{"compound": "ordered ZnTe0.25Se0.75", "space_group": "R3m", "system": "Al_Zn defect, Wyckoff site 3a, x = 0, y = 0, z = 0", "method": "DFT-HSE06", "(+/0) donor level above the valence band [eV]": 1.50, "donor ionization energy (+/0) [eV]": 0.02}
{"compound": "MoCrGa2O6 (001)", "space_group": "C2/c", "system": "terminated by 3 O, with Ga beneath, from the bulk band edges", "method": "r²SCAN+U", "electron affinity (EA) [eV]": 3.28}
{"compound": "α-vanadium pentoxide", "space_group": "Pmmn", "system": "Cl_O defect, Wyckoff 4e, x = 0.25, y = 0.1, z = 0.49", "method": "r²SCAN+rVV10 with HSE06 band edges", "remark": "further charges may be stable", "(+/0) donor level above the valence band [eV]": 2.75, "donor ionization energy (+/0) [eV]": 0.51}
{"compound": "monoclinic scandium oxide", "system": "C_O defect, Wyckoff site 2a, x = 0, y = 0, z = 0", "method": "DD-RSH-CAM", "remark": "further charges may be stable", "(4+/2+) transition level above the valence band [eV]": 2.75, "(4+/2+) transition level below the conduction band [eV]": 3.68, "(2+/+) double donor level above the valence band [eV]": 3.40, "(2+/+) double donor level below the conduction band [eV]": 3.02, "(+/−) transition level above the valence band [eV]": 3.48, "(+/−) transition level below the conduction band [eV]": 2.95}
{"compound": "WYN3", "space_group": "P21/m", "method": "r²SCAN with HSE06 band edges", "n-type Fermi-level limit below the conduction band edge [eV]": -0.54}
{"compound": "ordered Ga0.25Al0.75P", "space_group": "P-43m", "method": "r²SCAN with HSE06 band edges", "p-type Fermi-level pinning energy relative to the valence band maximum [eV]": -0.13, "n-type Fermi-level limit below the conduction band edge [eV]": -0.66}
{"compound": "La2NI2Cl", "space_group": "C2/m", "method": "r²SCAN+rVV10", "V/N [Å³ per atom]": 30.2}
{"compound": "Ba2Pd4In3Sn", "space_group": "P-4m2", "system": "(101) surface, ending in Ba over PdIn", "method": "DFT-r2SCAN", "work function φ [eV]": 2.63}